Calculated properties

Ca2NBr (R-3m), neutral vacancy on the calcium sublattice (V_Ca), 28-atom cell by r2SCAN => average outward movement of the atoms coordinating the defect site 0.223 Å, largest host-atom relaxation distance 0.226 Å
PbSnSeTe (R-3m), bromine-for-tellurium substitution (Br_Te) (next to 6 Sn), 1 in 8 by PBEsol => energy of substitution -0.23 eV
MgAg2GeSe4 (C2) by PBEsol => V/N 25.2 Å^3/atom
LaPdSn2 (Cmcm) by r2SCAN => lattice parameter a 4.563 Å, length of lattice vector b 19.21 Å, length of lattice vector c 4.632 Å, volumetric mass density 7.895 g/cm³, average nearest-neighbor distance 2.843 Å, smallest interatomic separation 2.595 Å
inverse Heusler Mn2CoSb by r2SCAN+rVV10 (remark: doubtful: the run may have ended in a false, metastable or unconverged electronic or spin state) => DOS within ~0.4 eV of E_F 0.909 states/eV per atom, near-E_F spin polarization -66.90 %, largest local magnetic moment (spin contribution) 3.797 Bohr magnetons
La4Ag6CuNi (Fmm2) by HSE06 => DOS within ~0.4 eV of E_F 0.590 states/eV per atom
Cd4Hg2Se5Te (Cm), neutral tellurium-on-selenium antisite defect (Te_Se) (site 5 of 5), 36-atom cell by HSE06 => calculated largest gap near E_F 0.755 eV, calculated HOMO-LUMO gap 0.755 eV
HfFePtAl(110) surface (F-43m), 8.7 Å film by PBEsol => surface energy σ 1.99 J/m^2
Sr3AsBi (Pmmn) by PBEsol => E_f -1.03 eV/atom
2H-VSe2 (P63/mmc) by rev-vdW-DF2+SOC => magnetization M 0.30 μB/atom
LaBiTe (P4/nmm), phosphorus-for-tellurium substitution (P_Te), 1 in 8 by LDA => calculated HOMO-LUMO gap 0.000 eV
TaVPt14 (P4/mmm) by optPBE-vdW => DOS within ~0.4 eV of E_F 0.997 states/eV per atom
MgNi6In5 (C2/m) by PBEsol => elastic-constant Debye temperature T_D 311.0 K
SrPdAg4 (F-43m), Y substituting for Sr, 1 in 4 by mBEEF (remark: doubtful: the average over energy may be far from the value at the Fermi level itself, and can even change the other way) => DOS within ~0.4 eV of E_F 0.318 states/eV per atom
Ba3ScFe2O9 (P-3m1), neutral scandium-on-barium antisite defect (Sc_Ba) (site 2 of 2), 30-atom cell by r2SCAN+rVV10 => DOS within ~0.4 eV of E_F 0.107 states/eV per atom, near-E_F spin polarization 66.84 %, net spin magnetization integrated over the cell 15 Bohr magnetons, largest local magnetic moment (spin contribution) 3.870 Bohr magnetons
NiPbF6 (R-3), (10-10) surface, 6.0 Å film by SevenNet-0 (machine-learned potential) => surface energy σ 0.38 J/m^2
TaB2 (P-3m1), Re substituting for Ta, 1 in 18 by r2SCAN+SOC => DOS within ~0.4 eV of E_F 0.329 states/eV per atom
InGaNAs (Cm), (010) surface, 7.4 Å film by PBEsol => electron affinity 4.41 eV
MnB3 (C2/m) by PBEsol => B_0 278 GPa
Li14MnCuO9 (P3) by r2SCAN (remark: doubtful: the run may have ended in a false, metastable or unconverged electronic or spin state) => DOS within ~0.4 eV of E_F 0.290 states/eV per atom, near-E_F spin polarization -5.85 %, largest local magnetic moment (spin contribution) 3.598 Bohr magnetons, energy of mixing ΔE_mix (reference states: Li14Mn2O9 and Li14Cu2O9, both in space group P-3) -4.616 meV/atom
GeSb2Te4 (R3m), Ru substituting for Ge, 1 in 4 by B1WC (remark: doubtful) => calculated largest gap near E_F 0.237 eV, calculated HOMO-LUMO gap 0.237 eV
Rb5TlCl2Br4 (Cm) by PBEsol => B_0 16 GPa
La9In3O2 (P-3m1), neutral vacancy on the lanthanum sublattice (V_La) (13-fold site), 28-atom cell by r2SCAN => average outward movement of the atoms coordinating the defect site -0.004 Å, largest host-atom relaxation distance 0.371 Å
BaMg2Au(001) surface (Cmcm), 12.6 Å film by BEEF-vdW => DOS within ~0.2 eV of E_F 0.627 states/eV per atom
ScOCl (Pmmn), isolated sheet, 2 layers by r2SCAN+D3(BJ) => CBM effective mass 1.25 m₀
CaMg5Sn6 (C2/m), (010) surface, 7.2 Å film by rev-vdW-DF2 (remark: doubtful: it includes the strain energy of another functional's geometry) => surface energy σ 0.55 J/m^2
Au2AlGaS4 (I222) by vdW-DF2 (remark: doubtful) => CBM effective mass 0.63 m₀
Nb2Pd(100) surface (Fmmm), 3.6 Å film by PBEsol+DMFT => largest paramagnetic-state d-shell local moment at long times 0.231 Bohr magnetons, highest instantaneous on-site magnetic moment of the d electrons 1.812 Bohr magnetons, quasiparticle mass enhancement 1.197
MoIrSi (Pnma) by r2SCAN => lattice parameter a 6.201 Å, length of lattice vector b 3.856 Å, length of lattice vector c 7.082 Å
Fe3Ir (R-3m), (0001) surface, 3.4 Å film by PBEsol+DMFT => largest paramagnetic-state d-shell local moment at long times 2.759 Bohr magnetons, highest instantaneous on-site magnetic moment of the d electrons 2.918 Bohr magnetons
MoCrC (P3m1), (11-20) surface, 5.9 Å film by HSE06 => magnetization M 0.75 μB/atom
Ca2Zn3Al(010) surface (Cm), 8.9 Å film by HSE06 => WF 3.56 eV